Computed values

We ran DFT-r2SCAN on Cr3Ir7 in C2/m and found that its magnetic moment is 0.00 μB/atom.

We ran r2SCAN+rVV10 on Ag24PdP7Te32 in P1 and found that its magnetic moment is 0.00 μB/atom.

We ran r2SCAN+rVV10 on Li5Ga4 in P-3m1 and found that its magnetic moment is 0.00 μB/atom.

We ran DFT-r2SCAN on Ca24Ru5VO36 in P-3 (remark: the magnetic order is undecided) and found that its magnetic moment is 0.05 μB/atom.

When AgTe2 in C2/m is calculated with r2SCAN+rVV10, the magnetic moment is 0.00 μB/atom.

We ran HSEsol on Cu8Mg4Ge4Te15Cl in Cm (remark: the magnetic order is undecided) and found that its magnetic moment is 0.03 μB/atom.

We ran DFT-r2SCAN on Ag2InAlTe4 in I-4 and found that its magnetic moment is 0.00 μB/atom.

When TiXe15N16H16O48F32 in Cm is calculated with r2SCAN+D4 (remark: the magnetic order is undecided), the magnetic moment is 0.01 μB/atom.